Crystal, Space group, System, lab value, Theory, Remark, Formation energy from the elements [eV atom⁻¹]
TiCoGe, P-62m, -, -, PBEsol, -, -0.67
NdMn2Si2, I4/mmm, -, -, LAK, doubtful: it includes the strain energy of another functional's geometry, -0.31
MoRe3, I4/mmm, -, -, LDA, doubtful: it includes the strain energy of another functional's geometry, 0.13
TaSnSe4, P2/m, -, -, SevenNet-l3i5 (machine-learned potential), doubtful: it includes the strain energy of another functional's geometry, -0.55
ScTaO4, C2/c, -, -, PBE, -, -3.13
stage-2 LiC12, -, -, -, LDA, -, -0.02
ZrV2N3, I4/mmm, -, -, PBE, -, -1.16
Ta3Co3Ge2Si, P-6, -, -, PBEsol, -, -0.50
CuSnO2, P4mm, -, -, LDA, doubtful: it relaxed to a cell whose proportions differ from the given one's by over 8%, -1.03
Cs3Cl2Br, P-6m2, -, -, PBE+D3(BJ), -, -2.26
ordered Mo0.5W0.5Co2, F-43m, -, -, PET-OMat-S (machine-learned potential), -, 0.02
Ti2PtNiSi4, Pm, -, -, WC, doubtful: it includes the strain energy of another functional's geometry, -0.55
C15 CeMg2, Fd-3m, -, -, r2SCAN+rVV10, doubtful: it includes the strain energy of another functional's geometry, 0.01
Mg6S3Te2Se, P31m, -, -, revPBE+D3, -, -1.28
cubic perovskite MgTiO3, -, -, "MgTiO3 (geikielite, R-3): formation enthalpy = -1572.6 kJ/mol (298.15 K)", PBE, -, -2.52
YScInN3, Imm2, -, -, r2SCAN, -, -1.35
BaCuSnO4, I4mm, -, -, PBE+D3, doubtful: it includes the strain energy of another functional's geometry, -1.43
ordered Sn0.5Ge0.5O, Cmc2_1, -, -, vdW-DF-cx, -, -1.29
InGa3Al2N6, Cm, -, -, revTPSS, doubtful: it includes the strain energy of another functional's geometry, -0.67
Mo2NbS5Se, -, 2D slab, -, PBE, -, -0.90
Fe6Al2SnSi3, P3m1, -, -, PET-OMat-S (machine-learned potential), -, -0.24
Mg5HgO6, Cmmm, -, -, BLYP, doubtful: it includes the strain energy of another functional's geometry, -2.39
TiSiO4, F-43m, -, -, LDA, -, -3.07
ordered Hf0.5Ti0.5Si0.5Ge0.5, Pmm2, -, -, PBE, -, -0.45